Task: estimate the GW (G₀W₀@PBEsol) result for Zr2N2O (No. 139) (under an applied pressure of 4.5 GPa).
Answer: calculated band gap 2.74 eV

Q: What does GGA-PBEsol give for rutile-type zirconia (+1% biaxial strain parallel to (001))?
A: The calculated band gap is 3.53 eV.
Measurements on unstrained ZrO2 (phase not stated) find a band gap of 5.8 eV.

Task: estimate the HSE06@PBE result for CdZnS2 (P3m1) (+3% biaxial strain in the (10-10) plane, other dimensions held).
Answer: calculated band gap 2.07 eV

Q: What does GGA-PBE give for ferroelectric LiNbO3 (R3c)?
A: The calculated band gap is 3.50 eV.
Measurements on it find a band gap of 4.0 eV (approximate).

Task: estimate the GW (G₀W₀@PBE) result for alpha-cesium lead iodide (No. 221).
Answer: calculated band gap 2.25 eV

Task: estimate the optB88-vdW result for In3PAsSb (No. 8).
Answer: calculated band gap 0.00 eV

Q: What does PBE0 give for Y2CdS4 thiospinel (under biaxial strain of +3% in the (001) plane, other dimensions fixed)?
A: The calculated band gap is 2.83 eV.

Q: What does PBE+rVV10L give for Sc2AlP3 (No. 187)?
A: The calculated band gap is 0.00 eV.

Task: estimate the HSE06@PBE result for ZnSn5O6 (P4mm).
Answer: calculated band gap 1.16 eV

Q: What does optB88-vdW give for WSeTe (No. 187)?
A: The calculated band gap is 0.23 eV.

Q: What does r²SCAN give for TiGeSi (No. 15) (+0.5% axial strain in the [100] direction)?
A: The calculated band gap is 0.00 eV.

Task: estimate the RPBE result for Mo3ReS4Se4 (P3m1) (+1% biaxial strain in the (0001) plane).
Answer: calculated band gap 0.00 eV